DFT results

Task: estimate the DFT (r2SCAN) result for YPd4In3 [Im-3m].
Answer: width of the energy window where the principal components of Re ε differ in sign 0.00 eV, CIELAB chroma 17, lightness in CIE L*a*b* colour space 75, CIELAB red–green component 14, b* 10 and minimum ħω_p over polarizations 6.55 eV

Q: What does r2SCAN+rVV10 give for beta-ZrSi [Cmcm]?
A: The width of the energy window where the principal components of Re ε differ in sign is 0.00 eV, the CIELAB chroma is 3, the lightness in CIE L*a*b* colour space is 74, the CIELAB red–green component is 2, the b* is 2 and the minimum ħω_p over polarizations is 3.43 eV.

Q: What does r2SCAN+rVV10 give for LuTe3 [Cmcm]?
A: The width of the energy window where the principal components of Re ε differ in sign is 2.01 eV, the CIELAB chroma is 30, the lightness in CIE L*a*b* colour space is 76, the CIELAB red–green component is 9, the b* is 28 and the minimum ħω_p over polarizations is 0.64 eV.

Task: estimate the r2SCAN+rVV10 result for SrSb3 [Pm-3m].
Answer: width of the energy window where the principal components of Re ε differ in sign 0.00 eV, CIELAB chroma 6, lightness in CIE L*a*b* colour space 91, CIELAB red–green component 0.00, b* 6 and minimum ħω_p over polarizations 7.15 eV

Q: What does DFT (r2SCAN) give for LiIn3 [I4/mmm]?
A: The width of the energy window where the principal components of Re ε differ in sign is 0.00 eV, the CIELAB chroma is 1, the lightness in CIE L*a*b* colour space is 93, the CIELAB red–green component is 0.00, the b* is 1 and the minimum ħω_p over polarizations is 8.07 eV.

Task: estimate the DFT (r2SCAN) result for YScRh5P2 [P4/mmm].
Answer: width of the energy window where the principal components of Re ε differ in sign 0.00 eV, CIELAB chroma 3, lightness in CIE L*a*b* colour space 82, CIELAB red–green component 1, b* 3 and minimum ħω_p over polarizations 2.92 eV

Q: What does DFT (r2SCAN) give for NbRhB [Pnma]?
A: The width of the energy window where the principal components of Re ε differ in sign is 0.00 eV, the CIELAB chroma is 4, the lightness in CIE L*a*b* colour space is 80, the CIELAB red–green component is 0.00, the b* is 4 and the minimum ħω_p over polarizations is 3.20 eV.

Q: What does r2SCAN+rVV10 give for AgCuO2 [C2/m]?
A: The width of the energy window where the principal components of Re ε differ in sign is 0.00 eV, the CIELAB chroma is 5, the lightness in CIE L*a*b* colour space is 63, the CIELAB red–green component is 4, the b* is -3 and the total solar absorptance of a smooth, flat surface is 60 %.

Q: What does r2SCAN+rVV10 give for HfTe5 [Cmcm]?
A: The width of the energy window where the principal components of Re ε differ in sign is 0.00 eV, the CIELAB chroma is 9, the lightness in CIE L*a*b* colour space is 71, the CIELAB red–green component is 4, the b* is 9 and the total solar absorptance of a smooth, flat surface is 53 %.

Task: estimate the DFT (r2SCAN) result for BaTl4 [C2/m].
Answer: width of the energy window where the principal components of Re ε differ in sign 0.00 eV, CIELAB chroma 1, lightness in CIE L*a*b* colour space 85, CIELAB red–green component 0.00, b* -1 and minimum ħω_p over polarizations 2.75 eV

Task: estimate the r2SCAN+rVV10 result for Cs2Cl3 [P42/mnm].
Answer: width of the energy window where the principal components of Re ε differ in sign 1.62 eV, minimum ħω_p over polarizations 0.01 eV and localized surface plasmon resonance quality factor −ε_1/ε_2 at 633 nm 0.00

Task: estimate the DFT (r2SCAN) result for Mg3Pt3Sn2Ge [Imm2].
Answer: width of the energy window where the principal components of Re ε differ in sign 0.00 eV, CIELAB chroma 37, lightness in CIE L*a*b* colour space 90, CIELAB red–green component -7, b* 37 and minimum ħω_p over polarizations 6.27 eV

Task: estimate the DFT (r2SCAN) result for Pd2In3 [P-3m1].
Answer: width of the energy window where the principal components of Re ε differ in sign 0.00 eV, CIELAB chroma 4, lightness in CIE L*a*b* colour space 81, CIELAB red–green component 0.00, b* 4 and minimum ħω_p over polarizations 4.90 eV

Task: estimate the r2SCAN+rVV10 result for Sc2Ni2Sn [P4/mbm].
Answer: width of the energy window where the principal components of Re ε differ in sign 0.00 eV, CIELAB chroma 3, lightness in CIE L*a*b* colour space 78, CIELAB red–green component 3, b* 0.00 and minimum ħω_p over polarizations 3.07 eV

Task: estimate the DFT (r2SCAN) result for ordered Na0.5Li2.5Sn2 [R3m].
Answer: width of the energy window where the principal components of Re ε differ in sign 0.00 eV, CIELAB chroma 6, lightness in CIE L*a*b* colour space 71, CIELAB red–green component 0.00, b* -6 and minimum ħω_p over polarizations 2.46 eV

Task: estimate the DFT (r2SCAN) result for Zr4PdZn [I422].
Answer: width of the energy window where the principal components of Re ε differ in sign 0.00 eV, CIELAB chroma 4, lightness in CIE L*a*b* colour space 81, CIELAB red–green component 1, b* 4 and minimum ħω_p over polarizations 2.84 eV